As measured, BeSiN2 (Pna21) has a density of 3.24 g/cm³ (298 K, X-ray). Calculations on wurtzite-derived beryllium silicon nitride with r2SCAN+rVV10 yield a density of 3.25 g/cm³, an energy above competing phases of -150 meV/atom and a cohesive energy of 6.03 eV/atom.